Crystal & Symmetry & Case & Method & Remark & Result \\
\hline
monoclinic HfO2 & P21/c & C on O's site next to Sc on Hf's site, charge +3, on the O site with 3 Hf at 2.04 to 2.14 Å, atom: Sc with 6 O at 2.00 to 2.31 Å and 1 C at 2.39 Å, part of the defect & r²SCAN ΔSCF & such values missed their lab check, which had only other elements & Sc 2p BE shift referenced to the scandium-on-hafnium defect with charge -1 1.15 eV; initial-state contribution to the Sc 2p core-level shift relative to substitutional Sc on the Hf site in charge state -1 1.14 eV; core-hole screening contribution to the Sc 2p binding-energy shift with respect to substitutional Sc_Hf with charge -1 0.01 eV \\
GaN & - & $\mathrm{V_{Ga}}$-$\mathrm{Sc_{Ga}}$, charge -3, atom: Sc with 4 N at 1.93 to 2.18 Å, part of the defect & PBEsol ΔSCF on r²SCAN geometries & such values missed their lab check, which had only other elements & Sc 2p BE shift referenced to the scandium-on-gallium defect with charge 0 -1.57 eV \\
HfZrO4 & Pc & Sc on Hf's site next to Y on Hf's site, polar orthorhombic phase, Hf and Zr in alternate (001) planes, charge 0, atom: Sc with 7 O at 2.09 to 2.44 Å, part of the defect & r²SCAN ΔSCF & such values missed their lab check, which had only other elements & Sc 2p BE shift referenced to the scandium-on-hafnium defect with charge -1 0.09 eV; initial-state contribution to the Sc 2p core-level shift relative to substitutional Sc on the Hf site in charge state -1 0.05 eV; core-hole screening contribution to the Sc 2p binding-energy shift with respect to substitutional Sc_Hf with charge -1 0.04 eV \\